{"formula": "Ti2Cu2GeSiSb2", "sg": "P-4m2", "xc": "DFT (r2SCAN)", "bulk elastic modulus [GPa]": 107}
{"formula": "InSb3S3Te3", "sg": "Pm", "xc": "HSE06+D3(BJ)", "remark": "doubtful: it includes the strain energy of another functional's geometry", "ΔH_f [eV/atom]": -0.25}
{"formula": "C8H6Se2", "sg": "P2_1/c", "case": "at 4 GPa", "xc": "HSE06+D3", "first-shell Se bond distance (max.) [Å]": 1.862, "(V − V_0)/V_0 [%]": -19.66}
{"formula": "copper(II) metasilicate (CuSiO3)", "sg": "R3c", "xc": "LDA+U", "total magnetic moment per atom [μ_B/atom]": 0.20}
{"formula": "MnNi5Cu6", "sg": "Immm", "case": "at 9 GPa", "xc": "DFT-PBEsol", "volume [Å3/atom]": 10.5}
{"formula": "FeCo2Ni5", "sg": "Cmmm", "xc": "DFT-PBEsol", "lattice parameter a [Å]": 6.921, "lattice parameter b [Å]": 7.035, "unit cell dimension c [Å]": 3.446, "density [g/cm³]": 9.246, "mean distance to the closest neighbouring atom [Å]": 2.441}
{"formula": "La2Hf2O5Se2", "sg": "I4/mmm", "xc": "OFR2", "ΔH_f [eV/atom]": -3.25}
{"formula": "FeSbSe", "sg": "P2_1/c", "case": "(001) in-plane biaxial strain of +2.4%", "xc": "PET-OMat-S (machine-learned potential)", "strain energy per atom [meV atom⁻¹]": 17.64, "average in-plane stress (tensile positive) [GPa]": 6.041}
{"formula": "TiAu4", "sg": "Pnma", "xc": "rMS-RPBEl", "mean density of states in a window of roughly ±0.4 eV centred on E_F [states/eV per atom]": 0.408}
{"formula": "Fe7InCN", "sg": "P4/nmm", "xc": "MACE-MPA-0 (machine-learned potential)", "aggregate shear-wave velocity V_S [km/s]": 3.374, "elastic Debye temperature θ_D [K]": 501.2}
{"formula": "PdRu6", "sg": "R-3m", "xc": "DFT-PBEsol", "volume [Å3/atom]": 13.5}
{"formula": "YGa3", "sg": "Pm-3m", "case": "(001) in-plane biaxial strain of -2%", "xc": "DFT (r2SCAN)", "density [g/cm³]": 6.674, "mean distance to the closest neighbouring atom [Å]": 2.942, "d_min(Ga–first shell) [Å]": 2.942, "first-shell Ga bond distance (max.) [Å]": 2.986, "ε_⊥ (normal to the (001) plane) [%]": 0.954}
{"formula": "GaB3N2P2", "case": "nanosheet, +1% in-plane uniaxial strain perpendicular to the shortest lattice vector", "xc": "GW (G0W0@r2SCAN)", "theoretical lowest direct bandgap [eV]": 3.800}
{"formula": "BiTlSeTe", "sg": "P-6m2", "xc": "hybrid DFT (HSE06)", "density [g/cm³]": 7.883, "mean distance to the closest neighbouring atom [Å]": 3.111, "lattice parameter a [Å]": 4.373, "unit cell dimension c [Å]": 15.77, "Bi-site bond length averaged over the 6 nearest neighbours [Å]": 3.047}
{"formula": "FeRhPt", "sg": "I4mm", "case": "[001], [100] shear strain component = +1.2%", "xc": "DFT (r2SCAN)", "remark": "not the ground state", "mean density of states in a window of roughly ±0.2 eV centred on E_F [states/eV per atom]": 0.671, "average electron speed at the Fermi level [10⁵ m/s]": 5.047, "spin polarisation near the Fermi level [%]": -34.45, "maximum site-projected spin moment [Bohr magnetons]": 3.413}
{"formula": "Ge3Sn4", "sg": "C2/m", "xc": "DFT (r2SCAN)", "ΔH_f [eV/atom]": 0.27}
{"formula": "LuIrSi3", "sg": "I4mm", "xc": "optB88-vdW", "mean density of states in a window of roughly ±0.2 eV centred on E_F [states/eV per atom]": 0.274}
{"formula": "β-tetrathiafulvalene (C6H4S4)", "case": "at 4.5 GPa", "xc": "HSE06+D3", "first-shell S bond distance (max.) [Å]": 1.736, "(V − V_0)/V_0 [%]": -21.11}
{"formula": "Pt2MoTeSe5", "sg": "Cm", "xc": "DFT (r2SCAN)", "remark": "doubtful: it relaxed to a cell whose proportions differ from the given one's by over 8%", "frequency of the lowest Γ-point optical mode (negative values denote imaginary frequencies) [1/cm]": 75.39}
{"formula": "MgGeIn2Ga2O8", "sg": "Cm", "xc": "SevenNet-0 (machine-learned potential)", "remark": "doubtful: it relaxed to a cell whose proportions differ from the given one's by over 8%", "ΔH_f [eV/atom]": -1.69}
{"formula": "Sc4TeSe5", "sg": "C2", "xc": "DFT (r2SCAN)", "hole effective mass (harmonic mean over directions) [m₀]": 0.408}
{"formula": "C2N2Se", "sg": "Pbca", "xc": "DFT (LDA)", "average electron effective mass [m₀]": 1.59}
{"formula": "MgSn2HgSe4", "sg": "Imma", "case": "ordered, space group Imma, 46% unlike pairs", "xc": "DFT (r2SCAN)", "mean density of states in a window of roughly ±0.4 eV centred on E_F [states/eV per atom]": 0.202, "energy relative to the P2/m ordering [meV atom⁻¹]": 0.413}
{"formula": "C2Br3N", "sg": "Cmc2_1", "case": "at 3 GPa", "xc": "DFT (LDA)", "average electron effective mass [m₀]": 1.19}